ScZr2In (I4/mmm) | DFT (PBEsol) | formation energy from the elements: -0.29 eV/atom
TeO3 (R-3c) | r2SCAN+rVV10 | formation energy from the elements: -1.04 eV/atom; vs observed: formation enthalpy -83.6 kcal/mol
Zr3Ti2Ga3 (P63/mcm) | r2SCAN meta-GGA | formation energy from the elements: -0.59 eV/atom
ZrTaAs (I4/mmm) | r2SCAN meta-GGA | formation energy from the elements: -0.86 eV/atom
SrAl2O4 (P6322) | r2SCAN+rVV10 | formation energy from the elements: -3.31 eV/atom; vs observed: SrAl2O4 (P21): formation enthalpy -2338.9 kJ/mol (298 K)
ZnAu2F8 (P21/c) | r2SCAN meta-GGA | formation energy from the elements: -1.58 eV/atom
Zr3SiO (Cmcm) | r2SCAN meta-GGA | formation energy from the elements: -1.64 eV/atom
tetragonal ZrOS | r2SCAN meta-GGA | formation energy from the elements: -2.77 eV/atom
Bi-I, ISPIN = 1 | r2SCAN meta-GGA | formation energy from the elements: 0.00 eV/atom
HfTa2AlC2 (P63/mmc) | r2SCAN meta-GGA | formation energy from the elements: -0.77 eV/atom
Sc3Ga4 (Cmcm), ISPIN = 1 | r2SCAN meta-GGA | formation energy from the elements: -0.61 eV/atom
Ag2ZnGeTe2Se2 (C2) | r2SCAN+rVV10 | formation energy from the elements: -0.24 eV/atom
zircon-type ScAsO4 (I41/amd) | r2SCAN+rVV10 | formation energy from the elements: -2.53 eV/atom
CuMgV2O7 (P2/c) | r2SCAN meta-GGA | formation energy from the elements: -2.32 eV/atom
LiNb8O14 (Pbam) | r2SCAN meta-GGA | formation energy from the elements: -2.62 eV/atom
HfRhGa (P-62m) | r2SCAN meta-GGA | formation energy from the elements: -0.87 eV/atom